Simulation summary

La₂Si₃O₉ (No. 176)
functional: an optimally tuned hybrid with spin-orbit coupling
calculated band gap: 7.66 eV

Rb2AgVS4 (Fddd)
functional: G0W0 with spin-orbit coupling
calculated band gap: 2.80 eV